DFT results

Compound	Symmetry	Functional	Energy of the lowest competing structure found in a search relative to this crystal (both relaxed with a machine-learning potential, not DFT) [meV per atom]
LiMgCd	I4mm	a learned potential	-20